crystal	symmetry	case	method	remark	result	measured
NiTiTeO6	R3, rhombohedral	-	r²SCAN+U	-	theoretical band gap 2.21 eV	-
GdNiO3	Pnma	(121) surface	r2SCAN meta-GGA	-	work function 5.87 eV	-
GaSe2	P-1, triclinic	-	r²SCAN+rVV10	-	net magnetic moment 0.00 μB per atom	-
stoiberite (Cu5V2O10)	-	-	r²SCAN+U+rVV10	-	shear modulus 34 GPa; Young's modulus 89 GPa	-
Cd3AsI3	Pm, monoclinic	-	HSE06 hybrid DFT	-	theoretical least direct gap 1.85 eV	-
rubidium hydroxide (RbOH)	P2_1/m, monoclinic	-	r2SCAN meta-GGA	-	theoretical band gap 3.91 eV	-
(0 2 1) LiAgF3 surface	Cmmm, orthorhombic	-	r2SCAN meta-GGA	-	surface energy 0.36 J/m²	-
(0 0 1) RbZn4As3 surface	P4/mmm, tetragonal	-	r2SCAN meta-GGA	-	surface energy 0.28 J/m²	-
C4N4S3	P2_1/m, monoclinic	-	HSE06 hybrid DFT	-	theoretical band gap 3.06 eV	-
RbBiO2	C2/c, monoclinic	-	HSE06 hybrid DFT	-	theoretical band gap 3.06 eV	-
BaZnOSe	P6_3mc, hexagonal	-	r²SCAN+rVV10	-	formation energy -1.99 eV per atom	-
CaCd2Al	Cmcm	-	r2SCAN meta-GGA	-	theoretical band gap 0.00 eV	-
Bi2TiO5	Cmc2_1, orthorhombic	-	PET-MAD corrected by r²SCAN, by classical dynamics	-	mean linear thermal expansion from 300 K to 1200 K in dynamics under a potential corrected by DFT 11.6 10⁻⁶/K	-
Mg2ZnSeS2	Cmc2_1, orthorhombic	-	r2SCAN meta-GGA	-	net magnetic moment 0.00 μB per atom	-
BaGaH5	Pmn2_1, orthorhombic	-	r2SCAN meta-GGA	-	mean energy to give off all its H2 0.56 eV per molecule; mass that it can give off as H2 2.38 %	-
Fe3Rh4Ge	P4/mmm, tetragonal	-	r2SCAN meta-GGA	the magnetic order is undecided	largest atomic moment 3.47 μB; magnetisation 0.43 T; size of the spin polarisation at Fermi level 37 %; lead of parallel spins over the best other order -1 meV per magnetic atom	-
(10-10) La3CuSnSe7 surface	P6_3, hexagonal	-	r2SCAN meta-GGA	-	surface energy 0.53 J/m²	-
HAsO3	P-1	-	r²SCAN+rVV10	-	density 3.85 g/cm³; energy above competing phases 32 meV/atom; cohesive energy 3.98 eV/atom	-
FeGaSn	Fddd, orthorhombic	-	r2SCAN meta-GGA	-	volume 18.0 Å³ per atom	-
MnNi2	Cmmm, orthorhombic	-	r2SCAN meta-GGA	-	density 8.30 g/cm³; energy above competing phases 40 meV/atom; cohesive energy 4.36 eV/atom; states at Fermi level 0.54 per eV per atom	-
Sr2IrO5	Pnma, orthorhombic	-	r²SCAN+rVV10	-	volume 13.3 Å³ per atom	-
Mn3Ga	Fm-3m, cubic	-	r2SCAN meta-GGA	-	formation energy -0.16 eV per atom	-
Zr6PtSb2	P-62m, hexagonal	-	r2SCAN meta-GGA	-	shear modulus 65 GPa; Young's modulus 166 GPa	-
CaY2Te2Se2	P2/m	-	AFQMC on the volume (against r²SCAN)	-	correction by AFQMC to the volume -1.9 %	-
SrHgO2	R-3m, rhombohedral	-	HSE06 hybrid DFT	-	theoretical band gap 3.97 eV	-
kagome iron germanide	-	-	r2SCAN meta-GGA	the magnetic order is undecided	largest atomic moment 2.34 μB; magnetisation 0.00 T; size of the spin polarisation at Fermi level 0.00 %; lead of parallel spins over the best other order -1 meV per magnetic atom	ordered moment = 1.7 μB (hexagonal, for Fe, neutron diffraction); FeGe (B20, P213): saturation moment per atom = 0.5 μB (bulk, field-saturated helimagnet)
Ba2HfO4	I4/mmm, tetragonal	-	r2SCAN meta-GGA	-	volume 16.7 Å³ per atom	-
Ba2MgFe2B2P4O18	P1, triclinic	-	PBEsol+DMFT at 600 K	-	magnetic ions' share of the states at the poorer edge of the gap by DMFT, taken as 0 if there is no gap or a wide band sets it 84 %	-
Zr3V3C	Fd-3m, cubic	-	r2SCAN meta-GGA	-	density 6.26 g/cm³; energy above competing phases 87 meV/atom; cohesive energy 5.76 eV/atom; states at Fermi level 0.82 per eV per atom	-
LiAg5Au4	Cmmm, orthorhombic	-	r2SCAN meta-GGA	-	net magnetic moment 0.00 μB per atom	-
Sr3As4	Fdd2, orthorhombic	-	r²SCAN with spin-orbit coupling	-	overall share of the conduction edge's spins on one axis in r2SCAN 100 %; valley splitting of the valence edge in r2SCAN 1 meV	-
FeCo3Ni3	I4mm, tetragonal	-	r2SCAN meta-GGA	-	net magnetic moment 1.49 μB per atom	-